crystal	space group	method	remark	heat of formation [eV/atom]	measured
Cs2K2AuCl3	P4/mmm	r2SCAN	-	-1.7	-
CdZnS2	Pmn21	r2SCAN+SOC	-	-0.9	-
Cs2SiCl6	Fm-3m, no. 225	r2SCAN	-	-1.8	-
H2MgO2	Cm, no. 8	MACE-MPA-0 (machine-learned potential)	-	-1.9	H2MgO2 (trigonal, P-3m1): formation enthalpy -924.7 kJ/mol (298 K)
Ag2InSn	Amm2, no. 38	r2SCAN	-	0.1	-
Pd5Ag3	Cmmm, no. 65	HSE06	-	-0.1	-
InAgSeTe	R-3m, no. 166	LDA	doubtful: it includes the strain energy of another functional's geometry	-0.2	-
Ag2Pb2Se3	C2/m, no. 12	TM	doubtful: it relaxed to a cell whose proportions differ from the given one's by over 8%	-0.3	-